| Formula | Space group | Case | Method | E_vac − E_CBM [eV] |
|---|---|---|---|---|
| ScGa₇N₈ | Cm, monoclinic | (001) facet, Ga₂N₂ termination above ScGaN₂, from the bulk band edges | DFT (r2SCAN) | 3.82 |